Computed values

[r²SCAN] MgCo6Si5Ge in P-6m2: volume per atom = 11.8 Å³ per atom
[PBE0@PBE] 2H-AlP, (10-10) surface, 16.7 Å thick layer: electron affinity χ = 3.30 eV